| Crystal | Symmetry | Functional | Electron effective mass [m_0] |
|---|---|---|---|
| MgGeN2 | I-42d | PBEsol | 0.23 |